Calculated properties

LAK on r2SCAN geometries run on InGaZnO4 in the amorphous phase, O atom (bonded to 1 In, 1 Ga and 2 Zn; 2.58 Å from the defect) at an O vacancy holding one H (charge -1; as H on metal; the missing O was bonded to 1 In, 1 Ga and 2 Zn; nearest metals Ga at 2.0 Å, In at 2.1 Å, Zn at 2.3 Å, Zn at 2.4 Å and In at 3.6 Å) (remark: such values missed their lab check; a learned potential made the glass; it may ionize in a larger cell; metals trap two of the electrons, and in HSE06 such forms are almost never as stable as charge +1) finished: ¹⁷O NMR quadrupolar coupling parameter C_Q = 2.64 MHz